Ag8 Au3(1 1 3) surface (C2/m) by r2SCAN → workfunction 4.57 eV
cherepanovite (rhodium monoarsenide) by PBEsol → lowest principal resistivity ρ_min at 300 K (phonon scattering only) 40.59 μΩ cm, ratio of the largest to the smallest principal resistivity 2.26, phonon-limited electrical resistivity at 77 K from the Ziman formula 8.71 μΩ cm, phonon-limited TCR at 300 K 0.359 % per K, Drude transport lifetime τtr at T = 300 K 9.5 fs, ħω_p (PBEsol) 3.11 eV